Formula, Symmetry, System, Functional, Remark, Result
CH₃NH* → CH₃* + NH* on the Al-terminated γ-TiAl (110) surface, -, -, optB88-vdW//rev-vdW-DF2, not checked against measurements, energy of reaction with all species adsorbed separately -0.50 eV
bare alpha-Al₂O₃ (0001), -, "surface Al atom (bonded to 3 O, and to O of the adsorbate; 0.4 Å above the adsorbate-free surface's top heavy atom) beside reacted HCOOH (split into CHO2 (on Al) and H (on O)), θ = 0.73 nm⁻²", PBEsol ΔSCF on r²SCAN+rVV10 geometries, "its calibration, in a metal, may not carry over; other products may be lower", Al 2p3/2 core-electron binding energy (CEBE) from the adsorbate-free substrate's vacuum level on a scale anchored to one measured line 78.02 eV
rutile TiO₂–SiO₂ with (110) superlattice ordering, -, "2 and 1 cation planes in turn, stress-free, space group Cmmm, the ideal rutile cell's axes a ≤ b, single domain at 0 K and fixed strain", DFT (PBEsol), the same calculation in r2SCAN+rVV10 missed its lab check; functionals give different space groups; undoped rutile TiO2 comes out much too soft, finite-field dielectric constant along the stacking direction between ±1 MV/cm 36.6; out-of-plane polarisation induced by a field of 1 MV/cm 3.15 μC cm⁻²; energy storage density (ESD) for a cross-plane field of 1 MV/cm 1.58 J/cm³
the gas-phase dissociative ionization e⁻ + SiH3(nPr) → SiH3 + nPr⁺ (rearranged) + 2 e⁻, -, -, r²SCAN-D4//ωB97X-D3(BJ), not checked against measurements, 0 K thermochemical threshold energy 10.51 eV
CaF₂ (calcium difluoride), Fm3̄m, vanadium replacing Ca, hybrid DFT (HSE06), this method missed its lab check on levels, emission FWHM at room temperature for hole capture in charge state 0 0.87 eV
InGaZnO₄ (indium gallium zinc oxide), P2/m, "Mn replacing Ga (Mn_Ga), Ga and Zn ordered in rows, charge +1, spin 3/2, about Cs symmetry, nucleus: Ga with 4 O at 1.88 to 1.90 Å, 3.15 Å from the atom with the most spin", PBEsol on HSE06 geometries, the isotropic part lacks core polarization, ⁶⁹Ga isotropic hyperfine coupling 20.7 MHz; axial hyperfine coupling constant b of ⁶⁹Ga (with A∥ = a + 2b) 1.24 MHz
hydrogen-free a-SiOC containing 9 at.% carbon (Si₄₂C₁₀O₆₄ cell), -, "one Xe atom, saddle point at the diffusion bottleneck in one simulation cell, ring of 10 Si + 1 C + 9 O, center 2 Å from the nearest unperturbed host atom, closest contact d(Xe–O) = 2.75 Å", r²SCAN+rVV10, the glass is a bond-switching model, highest harmonic eigenfrequency of the guest with the glass immobilised 160 cm⁻¹; harmonic wavenumber ν̃ of the 2nd highest guest mode in a rigid glass matrix 60 cm⁻¹
polar orthorhombic (Pca21) HfO2, -, "(011) film at 0% biaxial strain, uniform polarization reversal through the tetragonal structure", DFT (PBEsol), the same calculation in r2SCAN+rVV10 missed its lab check; real films switch at far lower fields, "intrinsic coercive field from max. dE/dP along the path, forward switching 17.9 MV/cm; intrinsic Ec from the steepest slope of the path (backward) 17.8 MV/cm"
monoclinic zirconium(IV) oxide, P2₁/c, "Nb replacing Zr (Nb_Zr), charge state +1", DFT (r2SCAN), -, Bader charge of one O atom 1.9 Å from the defect center -1.22 e; Bader charge of one O atom 2.0 Å from the defect center -1.23 e; mean Bader charge on 3 O atoms at 2.1 Å from the defect centre -1.29 e; Bader charge of one O atom 2.2 Å from the defect center -1.32 e; Bader charge of one O atom 2.3 Å from the defect center -1.34 e; Bader charge of one Zr atom 3.3 Å from the defect center 2.67 e
"Mo(110)-(2×1)-O (θ = 1/2, 3-fold hollow sites)", -, "C atom (bonded to H, 2 C and Ru; one of 4 alike) of intact adsorbed tricarbonyl(1,3-cyclohexadiene)ruthenium, θ = 0.89 nm⁻²", RPBE ΔSCF on r²SCAN+rVV10 geometries, "not checked against measurements; at best metastable, as a reacted form is lower", "core-level C 1s binding-energy shift (relative to C bonded to H, 2 C and Ru in gaseous Ru(chd)(CO)3, 1.41, 1.43 and 2.19 Å from its heavy neighbours, after adding the adsorbate-free surface's work function) -1.37 eV"
Si (elemental silicon), Fd3̄m, "Si vacancy at the interstitial-type Frank partial dislocation, Burgers vector 1/3⟨111⟩, line along ⟨110⟩, fault plane (111), core structure: 5/7 ring, with every atom fourfold, one defect per 15.4 Å of line", DFT (r2SCAN), this method missed its lab check, binding energy to the dislocation in charge state 0 (positive = attractive) 2.67 eV; binding energy to the dislocation in charge state +1 (positive = attractive) 2.83 eV
single tungsten atom substituted into the ruthenium lattice 3.0 Å beneath the (101̄0) face, -, -, BEEF-vdW on rescaled rev-vdW-DF2 geometries, the same calculation in rev-vdW-DF2 missed its lab check on pure metals, substitution energy of W for Ru relative to bulk W and bulk Ru -0.43 eV; energy of the impurity at this site relative to the same kind of site 4.6 Å deep (negative means more stable here) -0.19 eV
"TS3 of the aqueous Si(NH₂)₂(OH)-NH₂ + H2O reaction assisted by H₃PO₄ (Si–N cleavage, cluster model of SiN_x)", -, "3 further explicit waters, etchant at 1 mol/L, associative path; at this point: Si-N breaks", B3LYP-D4/C-PCM, -, Si–N(leaving group) distance 2.588 angstrom; imaginary-mode frequency νi (magnitude) 105 cm⁻¹
NiAl(110) (clean surface), -, "surface Al atom (bonded to 6 Ni and 3 Al, and to O of the adsorbate; level with the adsorbate-free surface's top heavy atom; one of 2 alike) beside reacted acetic acid (split into C2H3O (on Al and Ni) and OH (on Al and Ni)), θ = 1.08 nm⁻²", r²SCAN+rVV10, other products may be lower, smallest bonded Al–Ni distance 2.43 angstrom; longest Al–Ni bond 2.63 angstrom; length of the shortest aluminum–aluminum bond 2.83 angstrom; longest Al–Al bond length 2.99 angstrom; aluminum–oxygen bond distance to the adsorbate 1.80 angstrom
rearranged bare (010)-oriented beta-Ga₂O₃ surface that has adsorbed 7.3 × 10¹⁴ HF molecules/cm², -, "removal of one surface atom as GaF3(g), 1.37 nm² surface cell", rev-vdW-DF2//r²SCAN+rVV10, "not checked against measurements; a rebuilt layer, which a real surface needn't reach; an upper bound", "E_rem, lowest value among the sites found, any ligands sourced from the surface 3.64 eV"
a free-standing (111) film of 5 cation layers cut from polar orthorhombic (Pca21) Hf0.5Zr0.5O2, -, "polar axis c, Hf and Zr in alternate planes, with 4 H2O taken up on each face and 1 × (H⁺ taken off on the positive face and H⁺ added on the negative face) per 45 Å² cell", r²SCAN+rVV10, the same calculation in HSE06 missed its lab check; some molecules are loosely bound and turn easily; sensitive to the arrangement of H; the k-mesh can miss a band edge, bulk-referenced ionization potential of the positively polarized surface 5.93 eV; bulk-referenced IP on the negative side of the polarization 5.24 eV
gas-phase reaction Ga(iPrCp) → Ga + iPrCp, -, -, a collision-limit estimate on CCSD(T)//PBE0-D3(BJ), not checked against measurements, "log10 k∞ (s⁻¹), upper bound, 200 °C -21.4; log10 k∞ (s⁻¹), upper bound, 300 °C -14.7; log10 k∞ (s⁻¹), upper bound, 400 °C -9.9"
bare TiSi₂ (001) substrate (C54 phase), -, "N atom (bonded to 2 C and Hf, and to Ti of the surface; one of 2 alike) of intact adsorbed Hf(NMe2)4, θ = 0.64 nm⁻²", RPBE ΔSCF on r²SCAN+rVV10 geometries, "its lab check passed, but had no case like this; the thin slab distorts; the surface is metastable, as it has a lower form", "N 1s BE (vs. EF, one-point calibration to experiment) 398.31 eV"
the gas-phase reaction [Zn(NCO)2]2 → 2 Zn(NCO)2, -, -, a collision-limit estimate on CCSD(T)//PBE0-D3(BJ), not checked against measurements, "log10 k∞ (s⁻¹), upper bound, 200 °C 5.1; log10 k∞ (s⁻¹), upper bound, 300 °C 7.5; log10 k∞ (s⁻¹), upper bound, 400 °C 9.2"
amorphous indium-zinc oxide (1:3 In:Zn), -, "O atom (bonded to 2 In and 2 Zn; 3.39 Å from the defect) at interstitial H (charge -1; as a hydroxyl; nearest metals In at 2.4 Å, Zn at 2.5 Å, Zn at 2.6 Å, Zn at 2.8 Å and Zn at 2.9 Å)", DFT (r2SCAN), "such values missed their lab check; a learned potential made the glass; it may ionize in a larger cell; metals trap two of the electrons, and in HSE06 such forms are almost never as stable as charge +1; includes a lasting rearrangement of the glass", ¹⁷O NMR quadrupolar coupling parameter C_Q 1.59 MHz; electric-field-gradient (EFG) asymmetry η 0.17
"In-Ga-Zn oxide (amorphous, 4:1:1 metal atomic ratio)", -, "O atom (bonded to 2 In and 1 Ga; 2.91 Å from the defect) at an O vacancy (charge 0; the missing O was bonded to 4 In; nearest metals In at 1.6 Å, In at 2.0 Å, In at 2.2 Å, In at 2.6 Å and Ga at 3.7 Å)", HSE06 on r²SCAN geometries, such values missed their lab check; a learned potential made the glass; it may ionize in a larger cell, ¹⁷O NMR quadrupolar coupling parameter C_Q 5.37 MHz
H₂O adsorbed on the clean Ta(110) surface, -, "intact molecule, surface coverage 0.81 nm^-2", RPA@PBEsol//r²SCAN+rVV10, "not checked against measurements; at best metastable, as a reacted form is lower in r2SCAN+rVV10", "E_slab+ads − E_slab − E_ads,free -0.57 eV"
the reaction Ir(PF3)3* → Ir(PF3)2* + PF3* on Si-terminated IrSi(011) (axes b < a < c), -, -, optB88-vdW//rev-vdW-DF2, the same calculation in rev-vdW-DF2 missed its lab check; the saddle has no imaginary mode on a rigid slab, activation barrier relative to the adsorbed reactant 0.74 eV
hydrogen interstitial close to the amorphous HfO₂/amorphous In₂O₃ interface, -, "site in a-In₂O₃ at 6.8 Å from interface no. 2, bound to 1 O in the +1 state and to 2 In in the -1 state, Fermi energy at the a-In₂O₃ valence band edge, vs. H₂ molecules", DFT (r2SCAN), one site in one model; not converged with the cell's size; not checked against measurements, formation energy for a defect charge of 0 2.43 eV